r²SCAN+U run on Ba4Mo2TcO12 (P63mc) finished: largest local moment = 1.58 μB, net magnetization = 0.00 T, energetic preference for ferromagnetism over the lowest-lying alternative ordering = -49 meV per magnetic atom
r2SCAN meta-GGA run on rhombohedral Mn3NiTaZr (R3m) finished: largest local moment = 3.13 μB, net magnetization = 0.99 T, unsigned degree of spin polarisation at E_F = 7 %, energetic preference for ferromagnetism over the lowest-lying alternative ordering = 20 meV per magnetic atom
r2SCAN meta-GGA run on SnGeC (P-3) finished: largest local moment = 0.16 μB, net magnetization = 0.00 T, unsigned degree of spin polarisation at E_F = 0.00 %, energetic preference for ferromagnetism over the lowest-lying alternative ordering = -7 meV per magnetic atom
DFT (PBEsol) run on hexagonal Fe3Zn (P63/mmc) finished: largest local moment = 1.86 μB, net magnetization = 1.44 T, unsigned degree of spin polarisation at E_F = 25 %, energetic preference for ferromagnetism over the lowest-lying alternative ordering = 9 meV per magnetic atom